DFT results

Calculations on a surface Co atom (bonded to 7 Si, and to Al of the adsorbate; 0.6 Å below the adsorbate-free surface's top heavy atom) beside intact adsorbed AlMeCl2 on uncovered (111) face of CoSi2 with a terminal silicon–cobalt–silicon trilayer (surface coverage 0.91 nm⁻²) with r2SCAN on r2SCAN+rVV10 geometries (remark: at best metastable, as a reacted form is lower) yield a ground-state partial charge on Co from Bader analysis of -1.58 e and a Bader charge on Co in the core-hole state, including the charge of the hole of -1.24 e.

With ωB97M-V//ωB97X-D3(BJ), we obtain for an intermediate of the gas-phase ligand exchange Rh(C2H4)2(acac) + AlCl3 → Rh(C2H4)2Cl + Al(acac)Cl2 (singlet, with both the old and the new bonds; acac: acetylacetonate) (remark: not checked against measurements) a ΔH(298 K) relative to separated reactants of -147.4 kJ/mol.

Calculations on gaseous NbCl4(OSiMe3)⁻ (doublet, anion of: tetrachloro(trimethylsiloxo)niobium) with ωB97X-D3(BJ) yield a maximum bond angle θ(Cl-Nb-O) of 120 deg.

With ωB97M-V/SMD//B3LYP-D4, we obtain for the first intermediate in the aqueous cleavage of the Si-Si bond of SiF2-Si on an edge of a ten-atom cage cut from silicon and capped with H, as on a (100) face (a cluster model of silicon) by F⁻ with NH4⁺ (3 further explicit waters, etchant at 1 mol/L, its parts already together, associative path; at this point: adduct) a Wiberg index of the scissile Si–Si bond to the leaving group of 0.90, an IAO net charge q(Si) of the central atom of 1.24 e and an intrinsic atomic orbital (IAO) charge of the departing silicon of -0.04 e.

Calculations on an indium substitutional paired with a gold substitutional in diamond cubic Si (charge 0, spin 1, about C3v symmetry, nucleus: Si with 4 Si at 2.35 to 2.36 Å, 7.73 Å from the atom with the most spin, mean of 6 alike) with HSE06 (remark: the ground state is unsure; the isotropic part lacks core polarization) yield a weakest principal silicon-29 hyperfine coupling of -1.79 MHz, a ²⁹Si principal hyperfine coupling constant (intermediate in magnitude) of -1.91 MHz and a ²⁹Si principal hyperfine coupling constant of largest magnitude of -4.56 MHz.

With PBE0-D3(BJ)//ωB97X-D3(BJ), we obtain for the gas-phase proton-transfer reaction Ga(CH3)2(OH) + H2O → Ga(CH3)(OH)2 + CH4 a molar reaction enthalpy Δ_rH at T = 298 K of -71.8 kJ/mol.

With RPBE//rev-vdW-DF2, we obtain for loss of the ethylcyclopentadienyl ligand from adsorbed Al(N(CH3)2)2(EtCp), giving Al(N(CH3)2)2* and EtCp*, on Al-terminated RuAl(100) (remark: an adsorbate's ring lies on the surface, and has nearly left its metal) a forward barrier E_a,fwd, referenced to the adsorbed reactant of 0.35 eV.

Calculations on BP (F-43m) with Te on 1.56% of the P sites (6.7×10²⁰ cm⁻³) (periodic array of neutral dopants, at the undoped r2SCAN lattice, no spin-orbit coupling) with r²SCAN (remark: the same calculation in HSE06 missed its lab check) yield a theoretical electron-induced band gap change in the pristine host (jellium model, equal carrier density) of -0.005 eV, an electron optical mass in the jellium-doped pure host at equal carrier density of 0.376 mₑ and an unscreened plasma energy ħω_p of the undoped host at the same electron density in jellium of 1.57 eV.

With LAK ΔSCF on r2SCAN geometries, we obtain for an added C atom (bonded to 1 Al at 1.89 Å and 4 Mo at 2.01 to 2.34 Å; 0.9 Å outside the electrode's outer plane) at C on O's site (0.9 Å outside the electrode's outer plane) in a stack of Mo(110)/a-Al2O3/Mo(110) (+6.2 O/nm²) (remark: atoms' shifts narrowly missed their lab check; one small model of the interface; the stack has a lower, rebuilt form; includes a wider rearrangement of the stack; atoms move off their sites; the oxide's binding energies are probably too high) a C 1s XPS peak position in binding energy (E_F = 0, calibrated to one measured peak) of 282.03 eV.

With HSE06, we obtain for a zirconium substitutional on gallium paired with a calcium substitutional on gallium in beta-Ga2O3 (charge +1, spin 1/2, on the Ga site with 6 O at a mean 2.00 Å and the Ga site with 6 O at a mean 2.00 Å, about C1 symmetry, nucleus: O with 3 Ga at 1.86 to 1.95 Å, 2.74 Å from the atom with the most spin) a p contribution to the site's PAW-sphere spin magnetisation of 0.039 electrons.

Calculations on As-doped layered hexagonal AlN, held flat, with As on 2.08% of anion sites (relaxed lattice, Al48N47As simulation cell) with r2SCAN+rVV10 (remark: not checked against measurements) yield a lattice parameter a of 3.306 Å and a lattice parameter c of 4.187 Å.

With rev-vdW-DF2, we obtain for dissociation of adsorbed CH2NH2 into adsorbed CH2 and NH2 on Al/Cu-terminated η2-CuAl(001) (axis setting b < c < a) (remark: this method missed its lab check) a forward barrier E_a,fwd, referenced to the adsorbed reactant of 1.63 eV.

Calculations on the reaction Si-H + CH3OH → Si-OCH3 + H2 of one molecule with one Si-H bond in hydrogenated amorphous silicon carbide (SiC:H) with 42% H (modelled as Si40C44H60) (at one 1.49 Å bond picked as typical, with the attacked Si bonded to 1 H and 3 C, and the leaving H to 1 Si) with rev-vdW-DF2 on r2SCAN+rVV10 geometries (remark: barely checked against measurements; the glass is a bond-switching model; probably about 0.2 eV too low, to judge by coupled cluster on molecules) yield a transition state energy E_TS (referenced to the free gas and pristine glass) of 2.52 eV and a reaction barrier measured from the molecule's most stable state beside the bond of 1.79 eV.

Calculations on Li on Zn's site next to Na on Zn's site in wurtzite ZnO (P63mc) (charge -1, spin 1/2, about C1 symmetry, nucleus: Zn with 4 O at 1.95 to 1.99 Å, 1.99 Å from the atom with the most spin) with r2SCAN on HSE06 geometries yield a quadrupole coupling constant of ⁶⁷Zn of 10.7 MHz and a Voronoi spin population of the atom of 0.012 electrons.

Calculations on a niobium substitutional on hafnium paired with a lanthanum substitutional on hafnium in m-HfO2 (charge +2, spin 1, about C1 symmetry, nucleus: O with 3 Hf at 2.13 to 2.16 Å, 1 O at 2.36 Å and 1 La at 2.37 Å, 2.36 Å from the atom with the most spin) with r2SCAN on HSE06 geometries (remark: in a test radical the isotropic part was over 25% off the all-electron value) yield a Fermi contact hyperfine coupling a_iso of ¹⁷O of -5.10 MHz and an anisotropic ¹⁷O hyperfine coupling constant b (A∥ = a + 2b) of -6.33 MHz.

Calculations on the reaction CH3NH2* → CH3* + NH2* on Si-terminated Mo5Si3(110) with harmonic transition-state theory on RPBE//rev-vdW-DF2 (remark: only an estimate, as no saddle converged) yield a lg(k_fwd/s⁻¹) at 200 °C of -0.8, a lg(k_fwd/s⁻¹) at 300 °C of 1.7, a lg(k_fwd/s⁻¹) at 400 °C of 3.5, a log10 of the reverse reaction rate per site in s⁻¹ at unit coverages and 300 °C of -6.6 and a log₁₀ of the surface reaction probability per collision from the gas phase at 300 °C of -12.1.

Calculations on rutile GeO2 (P42/mnm) with a 4.17% Sb fraction on the Ge sublattice (1.5×10²¹ cm⁻³) (periodic dopants in the neutral charge state, lattice vectors of the r2SCAN-relaxed undoped host, spin-orbit effects omitted) with LAK on r2SCAN geometries (remark: not checked against measurements) yield an electron–dopant scattering potential (rms matrix element × cell volume) for states 0.73 Å⁻¹ apart and 1.54 eV from the band edge of 90 eV Å³.

With r²SCAN, we obtain for an additional He atom in a-Ti37Al27C36 (averaged over the simulated samples) (remark: not checked against measurements; a site's energy may be too low, if the glass itself settled; a cell of the glass isn't fully settled; a most stable site has a host atom moved to another place, and a lower one may have been missed; a learned potential made the glass) a zero-point correction to the solution energy at the most stable site (from He gas) of 0.09 eV.

Calculations on fluorine at an interstitial site paired with a phosphorus substitutional on silicon in 4H-SiC (4H polytype, charge +1, spin 1/2, on the quasi-cubic site of Si, about C1 symmetry, nucleus: C with 1 P at 1.80 Å and 3 Si at 1.89 to 1.93 Å, 2.65 Å from the atom with the most spin) with r2SCAN on HSE06 geometries (remark: this charge is never the stable one) yield a Voronoi spin population of the atom of 0.024 electrons.

With r²SCAN, we obtain for Be on Al's site next to a vacancy of Al in wurtzite AlN (P63mc) (net spin 0 μB at charge -2 and 1 μB at charge -3) (remark: the spin is unsure; may be a broken-symmetry spin state; the pair isn't bound at some charges; the carrier's state changes on the way, so the curve is extrapolated; from an extrapolated curve; such barriers missed their lab check, and real ones can be far lower) a height of the crossing point above the initial-state minimum in the configuration coordinate diagram, electron capture at q = -2 of 1.49 eV.

With HSE06 on r2SCAN geometries, we obtain for a Ga atom (bonded to 4 O; 2.68 Å from the defect) at interstitial H (charge -1; as H on metal; nearest metals In at 1.8 Å, In at 2.1 Å, Ga at 2.7 Å, Ga at 2.8 Å and In at 3.2 Å) in amorphous InGaZnO_x (In/Ga/Zn molar ratio 2/3/1) (remark: such values missed their lab check; a learned potential made the glass; the structure isn't a minimum in HSE06; usually not the lowest form at this charge; includes a lasting rearrangement of the glass) a ⁷¹Ga C_Q of -12.5 MHz.

Calculations on an isolated Co adatom on Mo(110) with 25% Ir in the top layer with RPBE (remark: not checked against measurements; the added element's arrangement is assumed) yield an adatom migration barrier for hopping in the most favourable direction of 0.585 eV.

With RPBE+D4, we obtain for P at the Ru(0001)/bilayer graphene coincidence interface (one solute atom per 0.82 nm², matched at 13:16 surface cells, rotated by 13.9°, graphene strained by -1% and -1%) (remark: the same calculation in r2SCAN missed its lab check; an idealized interface, with no sites tried inside the graphene; its dispersion energy is unsure; its electronic state is unsure) a Rice-Wang strengthening potency per solute atom for solute remaining on graphene after fracture (negative for an embrittler) of 5.55 eV.

With LAK on r2SCAN geometries, we obtain for an O atom (bonded to 2 In and 1 Ga; 2.51 Å from the defect) at an O vacancy with one H 3.6 Å away (charge -1; as H on metal; the missing O was bonded to 3 In; the metals nearest to the vacant site are Ga at 1.7 Å, In at 1.7 Å, In at 2.3 Å, In at 3.1 Å and In at 3.1 Å) in amorphous InGaZnO_x (In/Ga/Zn molar ratio 3/1/1) (remark: such values missed their lab check; a learned potential made the glass; it may ionize in a larger cell; metals trap two of the electrons, and in HSE06 such forms are almost never as stable as charge +1) an electric quadrupole coupling constant C_Q of the O-17 nucleus of 4.20 MHz.